Calculated properties

When HgInSe [P-6m2] is calculated with MACE-MPA-0 (machine-learned potential), the shear modulus (Hill average) is 6.02 GPa, the Young's modulus (Hill average) is 15.90 GPa, the elastic constant C11 is 35.26 GPa, the elastic constant C12 is 13.49 GPa, the elastic constant C13 is 5.54 GPa and the elastic constant C33 is 20.89 GPa.
When In2GaAlP4 [I-4] is calculated with HSE06, the calculated band gap is 2.31 eV. When Al0.25Ga0.25In0.5P (alloy, F-43m) is measured, the band gap is 2.25 eV (disordered alloy, at direct-indirect crossover composition).
We ran MACE-MPA-0 (machine-learned potential) on FeNi3S4 [P-43m] and found that its volume is 16.5 Å³/atom.
When ZnCdSn2Sb4 [I-4] is calculated with B3PW91, the calculated band gap is 0.28 eV.
When MoAl [Pmma] is calculated with PBEsol, the density of states within about 0.2 eV of the Fermi level is 0.556 states/eV per atom and the mean Fermi velocity is 5.251 10⁵ m/s.
When NaCl-type CuO is calculated with rVV10, the density of states within about 0.4 eV of the Fermi level is 0.778 states/eV per atom and the highest zone-centre vibration of the computed cell is 406.2 cm⁻¹.
When Al5P2As2Sb [R3m] is calculated with HISS, the volume is 22.8 Å³/atom.
We ran LDA on MAX-phase Mo2GaC (+2% biaxial strain in the (0001) plane, other dimensions held) and found that its density of states within about 0.2 eV of the Fermi level is 0.581 states/eV per atom, its energy relative to the unstrained cell is 13.43 meV/atom and its mean in-plane stress, positive in tension is 8.180 GPa.
When Co2FePb [Fm-3m] is calculated with SCAN (remark: doubtful: it includes the strain energy of another functional's geometry), the formation energy is 0.24 eV/atom.
When GeSi3 [P2/m] (-1% biaxial strain in the (010) plane) is calculated with Tersoff (force field), the energy relative to the unstrained cell is 2.479 meV/atom and the mean in-plane stress, positive in tension is -1.948 GPa.
We ran PET-OMAD-S+D3(BJ) (machine-learned potential) on LuScS2Br2 [Pmm2] and found that its volume is 24.4 Å³/atom.
When Ba2Ca2Au4As3P [Cm] (at 1 GPa) is calculated with PET-MAD-S 1.6 (machine-learned potential), the volume is 24.0 Å³/atom.
When TaZrMo2P4 [Pmm2] is calculated with PBEsol, the bulk modulus is 201 GPa.
When AgAuBr2Cl2 [P-1] (-4.5% biaxial strain in the (001) plane) is calculated with r2SCAN+D3(BJ) (remark: without LO-TO splitting), the highest zone-center phonon is 343 cm-1.
When Ca3Ir2Au [P4/mmm] is calculated with MACE-MPA-0 (machine-learned potential), the shear modulus (Hill average) is 26.68 GPa, the Young's modulus (Hill average) is 70.65 GPa, the elastic constant C11 is 88.62 GPa, the elastic constant C12 is 50.41 GPa, the elastic constant C13 is 58.00 GPa and the elastic constant C33 is 93.50 GPa.
When Cs4Na2Li2TeSe3 [Fmm2] is calculated with PBEsol, the longitudinal speed of sound in a polycrystal is 2.776 km/s, the transverse speed of sound in a polycrystal is 1.516 km/s and the elastic Debye temperature is 158.4 K.
We ran PBEsol on CaCl2 [Fm-3m] and found that its formation energy is -2.44 eV/atom. When CaCl2 (Pnnm) is measured, the formation enthalpy is -190.6 kcal/mol (291 K).
When B4P2AsSb [P-4m2] is calculated with optB88-vdW, the electron effective mass is 0.32 m_e.
When MnS2 [R-3m] (+1.2% biaxial strain in the (0001) plane) is calculated with r2SCAN+rVV10, the strain normal to the (0001) plane is -0.644 %.
We ran HSE06 on LuC8 [P6/mmm] (on the lattice of LaC8) and found that its density of states within about 0.2 eV of the Fermi level is 0.218 states/eV per atom.
When RbIF2 [P63/mmc] is calculated with r2SCAN, the hole mass (harmonic mean over directions) is 1.594 m_e.
When Na2ZrSe3 [C2/m] is calculated with r2SCAN, the formation energy is -1.55 eV/atom.
When Ag2HgSnS4 [I-42m] is calculated with PET-OMat-S (machine-learned potential), the volume is 25.4 Å³/atom.
When MnAl5 [P-62m] (+1.5% biaxial strain in the (0001) plane, other dimensions held) is calculated with PBEsol, the energy relative to the unstrained cell is 5.911 meV/atom and the mean in-plane stress, positive in tension is 4.270 GPa.